DFT results

- alpha-aluminium oxide [#167], Rh replacing Al, N↑ − N↓ equivalent to 1 μB at q = -1 and 2 μB at q = -2: HISS (remark: such values missed their lab check) relaxation energy in charge state -1, from the equilibrium geometry of charge state -2 1.71 eV, Huang–Rhys factor in charge state -1, starting from the geometry of charge state -2 27, 1D effective phonon energy ħΩ, charge -1, -1/-2 CCD 56 meV, relaxation energy in charge state -2, from the equilibrium geometry of charge state -1 1.77 eV, Huang–Rhys factor in charge state -2, starting from the geometry of charge state -1 30, 1D effective phonon energy ħΩ, charge -2, -1/-2 CCD 51 meV
- monoclinic hafnium dioxide, B replacing Hf, N↑ − N↓ equivalent to 1 μB at q = 0 and 0 μB at q = -1: r²SCAN (remark: it has rearranged away from the named sites; from an extrapolated curve; such values missed their lab check) relaxation energy in charge state 0, from the equilibrium geometry of charge state -1 0.75 eV, Huang–Rhys factor in charge state 0, starting from the geometry of charge state -1 22
- silicon, defect pair of Au at a substitutional site and Al at a substitutional site, N↑ − N↓ equivalent to 2 μB at q = 0 and 1 μB at q = -1: DD-r2SCAN (remark: the spin is unsure; such values missed their lab check) relaxation energy in charge state 0, from the equilibrium geometry of charge state -1 0.13 eV, Huang–Rhys factor in charge state 0, starting from the geometry of charge state -1 8.6, 1D effective phonon energy ħΩ, charge 0, 0/-1 CCD 15 meV, relaxation energy in charge state -1, from the equilibrium geometry of charge state 0 0.13 eV, Huang–Rhys factor in charge state -1, starting from the geometry of charge state 0 8.8, 1D effective phonon energy ħΩ, charge -1, 0/-1 CCD 15 meV
- alpha-quartz silicon dioxide [#154], P replacing O, N↑ − N↓ equivalent to 0 μB at q = +5 and 1 μB at q = +4: HISS (remark: it has rearranged away from the named sites; an unsure charge correction; such values missed their lab check) relaxation energy in charge state +5, from the equilibrium geometry of charge state +4 1.88 eV, relaxation energy in charge state +4, from the equilibrium geometry of charge state +5 3.23 eV